First-principles data

HSE06 on r²SCAN+rVV10 geometries gives layered hexagonal (held flat) GaN with B on 16.7% of the cation sites (clamped to the wurtzite phase's (0001) plane at 0% biaxial strain, one quasi-random Ga40B8N48 cell) (remark: this method missed its lab check) a computed band-gap energy (counting any defect levels) of 3.2 eV.